Calculated properties

PtAl4Si (space group P4/mmm); r²SCAN (remark: metallic, and in good metals electrons carry most of the heat); κe (Wiedemann–Franz, 300 K): 38 W/m-K; Pugh's ductility index (B/G): 2.25; speed of sound (longitudinal): 5.83 km s⁻¹; transverse speed of sound: 3.08 km s⁻¹; average elastic wave velocity vm: 3.44 km s⁻¹; T_Debye: 396 K; κ_min: 0.99 W/m-K
LaCu2GaSi (space group P4/nmm); r²SCAN (remark: metallic, and in good metals electrons carry most of the heat); κe (Wiedemann–Franz, 300 K): 42 W/m-K; Pugh's ductility index (B/G): 1.66; speed of sound (longitudinal): 5.21 km s⁻¹; transverse speed of sound: 3.01 km s⁻¹; average elastic wave velocity vm: 3.34 km s⁻¹; T_Debye: 383 K; κ_min: 0.92 W/m-K
NiAs-type NiPo; r²SCAN (remark: metallic, and in good metals electrons carry most of the heat); κe (Wiedemann–Franz, 300 K): 53 W/m-K; Pugh's ductility index (B/G): 2.89; speed of sound (longitudinal): 3.56 km s⁻¹; transverse speed of sound: 1.73 km s⁻¹; average elastic wave velocity vm: 1.95 km s⁻¹; T_Debye: 213 K; κ_min: 0.53 W/m-K
TbCu4Al8 (space group I4/mmm); r²SCAN (remark: metallic, and in good metals electrons carry most of the heat); κe (Wiedemann–Franz, 300 K): 54 W/m-K; Pugh's ductility index (B/G): 1.56; speed of sound (longitudinal): 6.29 km s⁻¹; transverse speed of sound: 3.70 km s⁻¹; average elastic wave velocity vm: 4.10 km s⁻¹; T_Debye: 495 K; κ_min: 1.3 W/m-K